First-principles data

[DFT (PBE)] In2CS [#160], neutral O interstitial defect (O_i), 28-atom cell, from the pure elements (remark: doubtful: it includes the strain energy of another functional's geometry): formation energy = -0.21 eV
[DFT (PBEsol)] chalcopyrite magnesium silicon arsenide [#122] (remark: doubtful): static dielectric constant = 12.5
[MACE-MPA-0 (machine-learned potential)] In3Al2P3As2 [R3m], (11-20) surface, 8.3 Å film: surface energy = 0.52 J/m²
[PET-OMat-S (machine-learned potential)] CrAlTi3N5 [#8]: shear modulus (Hill average) = 148.1 GPa, Young's modulus (Hill average) = 369.0 GPa, highest zone-centre vibration of the computed cell = 662.5 cm⁻¹, energy of mixing from Ti3Cr2N5 and Ti3Al2N5 in the C2/m structure = -17.55 meV/atom, Poisson's ratio (Hill average) = 0.246, longitudinal speed of sound in a polycrystal = 9.108 km/s